{"compound": "tetragonal NaRh4As3", "space_group": "P4/mmm", "method": "r²SCAN", "bulk modulus [GPa]": 121}
{"compound": "hexagonal Hf6NiGa2", "space_group": "P-62m", "method": "r²SCAN", "bulk modulus [GPa]": 129}
{"compound": "rhombohedral NaEuS2", "space_group": "R-3m", "method": "r²SCAN+rVV10", "bulk modulus [GPa]": 44}
{"compound": "tetragonal Pb2PaO4I", "space_group": "P4/mmm", "method": "r²SCAN+rVV10", "bulk modulus [GPa]": 80}